Simulation summary

- Rb₂MnCl₄ (space group I4/mmm): r2SCAN+U+rVV10 calculated volume deformation potential of the minimum direct band gap 1.19 eV, d ln μ/d ln V of the magnetic moment μ 0.08, bulk modulus of elasticity 25.3 GPa
- Hf4TiZn3 (space group P4/mmm): r2SCAN bulk resistivity times mean free path along the axis where the product is largest 52.1 ×10⁻¹⁶ Ω m²